Computed values

Li2HgSiTe4 in I-42m
functional: r2SCAN+rVV10
distance between the nearest silicon and tellurium atoms: 2.52 angstrom
distance between the nearest lithium and tellurium atoms: 2.70 angstrom
distance between the nearest mercury and tellurium atoms: 2.86 angstrom